crystal, case, functional, remark, C_Q(¹⁷O) [MHz]
amorphous InGaZnO4 cooled from the melt at 270 K/ps, "O atom (bonded to 1 In and 3 Zn; 2.79 Å from the defect) at interstitial H (charge -1; as a hydroxyl; nearest metals Zn at 2.2 Å, Zn at 2.3 Å, In at 2.5 Å, In at 2.6 Å and In at 2.7 Å)", HSE06 on r2SCAN geometries, "such values missed their lab check; a learned potential made the glass; metals trap two of the electrons, and in HSE06 such forms are almost never as stable as charge +1; includes a lasting rearrangement of the glass", 2.55